CsVO2(SeO3) [P21] by DFT-r2SCAN (remark: signs depend on the cell's orientation) -> r63 -1.94 pm/V, r52 -1.37 pm/V
KBiP2Se6 [P21] by r2SCAN and r2SCAN+rVV10 (remark: signs depend on the cell's orientation) -> r22 -27.4 pm/V, r12 -8.13 pm/V, r61 -7.23 pm/V, r52 6.45 pm/V, r41 2.49 pm/V, r43 0.52 pm/V
ZnBeSe2 [P-4m2] by DFT-r2SCAN (remark: signs depend on the cell's orientation) -> r51 1.00 pm/V, r13 0.71 pm/V
tetragonal Zn3P2S8 [P-4n2] by DFT-r2SCAN (remark: signs depend on the cell's orientation) -> r13 -3.35 pm/V, r51 -3.30 pm/V
tetragonal MgIn2Te4 [I-4] by r2SCAN and r2SCAN+rVV10 (remark: signs depend on the cell's orientation) -> r63 -5.86 pm/V, r41 -5.46 pm/V, r51 1.09 pm/V, r13 1.08 pm/V
monoclinic Lu15ScO24 [C2] by DFT-r2SCAN (remark: signs depend on the cell's orientation) -> r12 0.04 pm/V, r52 -0.04 pm/V
monoclinic CaTeO3 [P2_1] by DFT-r2SCAN (remark: signs depend on the cell's orientation) -> r63 0.38 pm/V, r12 0.03 pm/V
monoclinic Pb3Zr2TiO9 [Cm] by DFT-r2SCAN (remark: signs depend on the cell's orientation) -> r53 10.6 pm/V, r11 10.0 pm/V, r33 -8.08 pm/V, r23 -5.60 pm/V, r42 -5.02 pm/V, r31 4.03 pm/V
orthorhombic NH4LiBeF4 [Pna2_1] by DFT-r2SCAN (remark: signs depend on the cell's orientation) -> r42 1.55 pm/V, r23 0.73 pm/V, r13 -0.66 pm/V, r33 -0.09 pm/V, r51 -0.08 pm/V
monoclinic Te2O5 [P2_1] by DFT-r2SCAN (remark: signs depend on the cell's orientation) -> r61 1.19 pm/V, r12 -0.72 pm/V
triclinic SbSeS5 [P1] by r2SCAN and r2SCAN+rVV10 (remark: signs depend on the cell's orientation) -> r22 -8.03 pm/V, r33 -5.42 pm/V, r31 4.85 pm/V, r43 -4.61 pm/V, r23 -4.07 pm/V, r42 -3.72 pm/V
Na4Al3Si3O12I [P-43n] by DFT-r2SCAN (remark: signs depend on the cell's orientation) -> r41 -0.21 pm/V
huntite-type YGa3(BO3)4 [R32] by DFT-r2SCAN (remark: signs depend on the cell's orientation) -> r11 -1.24 pm/V, r41 -0.08 pm/V
Al2Si2O5(OH)4 [P1] by r2SCAN and r2SCAN+rVV10 (remark: signs depend on the cell's orientation) -> r41 0.05 pm/V, r23 -0.03 pm/V, r42 -0.02 pm/V, r11 0.02 pm/V, r22 0.00 pm/V, r51 0.00 pm/V
cubic Li4Be3(PO4)3Cl [P-43n] by DFT-r2SCAN (remark: signs depend on the cell's orientation) -> r41 -0.33 pm/V
Cd2ZnSe3 [Imm2] by r2SCAN and r2SCAN+rVV10 (remark: signs depend on the cell's orientation) -> r42 3.46 pm/V, r23 3.41 pm/V, r51 -3.31 pm/V, r13 -3.06 pm/V, r33 0.17 pm/V
orthorhombic CdGaON [Pca2_1] by DFT-r2SCAN (remark: signs depend on the cell's orientation) -> r33 3.73 pm/V, r13 -1.47 pm/V, r42 0.68 pm/V, r51 -0.63 pm/V, r23 0.39 pm/V
Cu2Al2TeSe3 [C2] by DFT-r2SCAN (remark: signs depend on the cell's orientation) -> r43 1.06 pm/V, r63 0.91 pm/V, r32 0.88 pm/V, r52 0.76 pm/V, r41 0.70 pm/V, r22 0.68 pm/V
SrZnB2O5 [C2] by DFT-r2SCAN (remark: signs depend on the cell's orientation) -> r41 1.29 pm/V, r52 1.22 pm/V, r12 -1.12 pm/V, r32 -0.92 pm/V, r63 0.84 pm/V, r61 -0.80 pm/V
MgHgSi2As4 [I-4] by DFT-r2SCAN (remark: signs depend on the cell's orientation) -> r63 -4.36 pm/V, r41 -3.99 pm/V, r51 0.44 pm/V, r13 0.32 pm/V
hexagonal Nd3CuSnS7 [P6_3] by DFT-r2SCAN (remark: signs depend on the cell's orientation) -> r33 1.97 pm/V, r13 -1.02 pm/V, r51 -0.52 pm/V, r41 -0.08 pm/V
Cu2MgSiTe3S [Cm] by r2SCAN and r2SCAN+rVV10 (remark: signs depend on the cell's orientation) -> r62 0.97 pm/V, r31 0.85 pm/V, r21 0.78 pm/V, r11 0.61 pm/V
chalcopyrite ZnSnP2 [I-42d] by DFT-r2SCAN (remark: signs depend on the cell's orientation) -> r63 -2.54 pm/V, r41 -2.46 pm/V
tetragonal MgHgCd2Se4 [I-42m] by r2SCAN and r2SCAN+rVV10 (remark: signs depend on the cell's orientation) -> r63 -7.22 pm/V, r41 -5.29 pm/V
monoclinic CaYAl3O7 [P2_1] by DFT-r2SCAN (remark: signs depend on the cell's orientation) -> r12 -0.06 pm/V, r61 0.03 pm/V
monoclinic CaLaMgNbO6 [Cm] by DFT-r2SCAN (remark: signs depend on the cell's orientation) -> r13 -2.12 pm/V, r31 0.96 pm/V, r11 -0.80 pm/V, r53 0.01 pm/V
orthorhombic Nd3GaO6 [Cmc2_1] by DFT-r2SCAN (remark: signs depend on the cell's orientation) -> r33 2.00 pm/V, r51 -1.33 pm/V, r23 -1.32 pm/V, r13 -1.22 pm/V, r42 -0.91 pm/V
defect chalcopyrite HgIn2Te4 by r2SCAN and r2SCAN+rVV10 (remark: signs depend on the cell's orientation) -> r41 -7.84 pm/V, r63 -6.79 pm/V, r51 1.07 pm/V, r13 0.87 pm/V
SiTe [Cm] by r2SCAN and r2SCAN+rVV10 (remark: signs depend on the cell's orientation) -> r33 39.9 pm/V, r31 -24.2 pm/V, r53 -23.9 pm/V, r13 19.0 pm/V, r11 -15.6 pm/V, r51 12.8 pm/V
triclinic GaSe2 [P1] by r2SCAN and r2SCAN+rVV10 (remark: signs depend on the cell's orientation) -> r51 -1.62 pm/V, r12 1.51 pm/V, r53 1.09 pm/V, r31 0.48 pm/V, r33 -0.19 pm/V, r61 0.02 pm/V
monoclinic ScAl7N8 [Cm] by DFT-r2SCAN (remark: signs depend on the cell's orientation) -> r51 0.07 pm/V, r13 0.05 pm/V, r53 0.03 pm/V, r62 0.02 pm/V
triclinic InSe3 [P1] by r2SCAN and r2SCAN+rVV10 (remark: signs depend on the cell's orientation) -> r11 13.6 pm/V, r22 -6.19 pm/V, r33 -5.32 pm/V, r62 -4.08 pm/V, r42 -3.44 pm/V, r43 3.42 pm/V